According to PBEsol, the hexagonal Hf1 N2 V1 (11-20) surface in P-6m2, no. 187 (7.1 Å film) has a work function of 2.92 eV.
According to PBE0@PBE, the (10-11) surface of hexagonal diamond (carbon) (6.8 Å film, hydrogen-capped) has an ionization potential of 4.47 eV.
According to PBEsol, orthorhombic Hf1 N1 Zr1 in Cmmm, no. 65 (remark: without LO-TO splitting) has a highest zone-center phonon of 567 cm-1.
According to PBEsol, orthorhombic Hf1 Mg1 O5 Ti1 in Amm2, no. 38 has a volume of 12.2 Å³/atom.